{"formula": "MgNiH2", "sg": "P4/mmm", "case": "(001) biaxial strain, ε = +3%", "xc": "DFT (PBEsol)", "near-Fermi-level density of states (DOS, window half-width ≈ 0.2 eV) [states/eV per atom]": 0.179, "⟨vF⟩ [10⁵ m/s]": 7.722}
{"formula": "ordered Hf1.5Ti1.5N2", "sg": "R32", "case": "under 4 GPa pressure", "xc": "DFT (r2SCAN)", "near-Fermi-level density of states (DOS, window half-width ≈ 0.2 eV) [states/eV per atom]": 0.386}
{"formula": "hcp Mg", "sg": "P63/mmc", "case": "(10-10) biaxial strain, ε = -1.5%", "xc": "DFT (PBEsol)", "near-Fermi-level density of states (DOS, window half-width ≈ 0.2 eV) [states/eV per atom]": 0.389, "energy difference ΔE with respect to the unstrained lattice [meV/atom]": 3.476, "average in-plane stress (tensile positive) [GPa]": -1.372}
{"formula": "GaBNSb", "sg": "P3m1", "case": "+5.4% shear, axes [11-20] and [1-100]", "xc": "DFT (PBEsol)", "near-Fermi-level density of states (DOS, window half-width ≈ 0.2 eV) [states/eV per atom]": 0.147, "shear stress τ [GPa]": 3.563, "⟨vF⟩ [10⁵ m/s]": 4.584}
{"formula": "Hf5CN4", "sg": "R-3m", "xc": "DFT (PBE)", "near-Fermi-level density of states (DOS, window half-width ≈ 0.2 eV) [states/eV per atom]": 0.307}
{"formula": "rock-salt NbC", "sg": "Fm-3m", "case": "at 3 GPa", "xc": "BLYP", "near-Fermi-level density of states (DOS, window half-width ≈ 0.2 eV) [states/eV per atom]": 0.393, "⟨vF⟩ [10⁵ m/s]": 7.609, "Drude plasma energy ħω_p averaged over directions [eV]": 7.197, "product of resistivity and electron mean free path, averaged over directions [10⁻¹⁶ Ω m²]": 7.323}
{"formula": "ZrPt2SeTe5", "sg": "P3m1", "xc": "PBE+D3(BJ)", "near-Fermi-level density of states (DOS, window half-width ≈ 0.2 eV) [states/eV per atom]": 0.309}
{"formula": "calcite-type FeCO3", "case": "+1.6% biaxial strain in (0001), no Poisson relaxation", "xc": "DFT (LDA)", "near-Fermi-level density of states (DOS, window half-width ≈ 0.2 eV) [states/eV per atom]": 1.060, "spin polarization P close to the Fermi level [%]": -100, "max. atomic spin moment ms [μB]": 3.569, "measured": "unstrained FeCO3 (calcite type, R-3c): ordered moment = 5 μB (for Fe, neutron diffraction)"}